Calculated properties

Al2O3 on GaN(0001), N atom (bonded to 3 Ga at 1.84 to 1.85 Å; 2.2 Å from the defect's centre; 3.5 Å into the GaN from the interface at the N face (000-1) of GaN) at a Ga vacancy (charge -3; 4.2 Å into the GaN from the interface at the N face (000-1) of GaN) in a stack | HSE06 hybrid DFT (remark: one small model of the interface; the glass has partly ordered) | q_IAO(N) in the ground state -0.91 e
all-amorphous HfO₂-on-In₂O₃ stack, added N atom (bonded to 2 O at 1.31 to 1.33 Å and 1 Hf at 2.21 Å; 0.6 Å into the amorphous In2O3 from the interface) at an O vacancy with 2 N in place of 2 O beside it (charge +5; spin moment 1 μB; 0.7 Å into the amorphous In2O3 from the interface) in a stack | HSE06 hybrid DFT (remark: one small model of the interface; includes a wider rearrangement of the stack; an unsure alignment; atoms move off their sites; the defect has rebonded away from its first site) | q_IAO(N) in the ground state 0.16 e
Si3N4 on the polar faces of GaN, N atom (bonded to 2 Si at 1.72 to 1.77 Å and 1 Ga at 1.97 Å; 0.0 Å from the defect's centre; 1.3 Å into the amorphous Si3N4 from the interface at the Ga face (0001) of GaN) at an N dangling bond (backed by two Si and one Ga) (charge -1; 1.3 Å into the amorphous Si3N4 from the interface at the Ga face (0001) of GaN) in a stack | HSE06 hybrid DFT (remark: one small model of the interface) | q_IAO(N) in the ground state -1.02 e